Computed values

atomic Cl on clean non-crystalline InGaZnO₄ (0.86/nm² coverage) was studied in r2SCAN+rVV10 (remark: the gap nearly closes, so it's sensitive to the cell and method; one small patch, and a learned potential made the glass), where its d_min(Cl_ads-Zn_surf) equals 2.30 Å.
Within r2SCAN+rVV10, atomic Cl adsorbed on fluorinated wurtzite ZnO(10-10), with 11.9 F per nm² (0.75/nm² coverage) (remark: the gap nearly closes, so it's sensitive to the cell and method; the surface is metastable, as it has a lower form; a bond of the surface opens) is found to have a d_min(Cl_ads-Zn_surf) of 2.24 Å.
Within r2SCAN+rVV10, HCl adsorbed on bare zinc-blende ZnS(110) (adsorbed as the whole molecule, 0.82 per square nanometre) is found to have a d_min(Cl_ads-Zn_surf) of 2.55 Å, a closest H···S hydrogen-bonding contact, adsorbate Cl-H as donor of 2.05 Å and a largest adsorption-induced change in Cl-H bond length of 0.073 Å.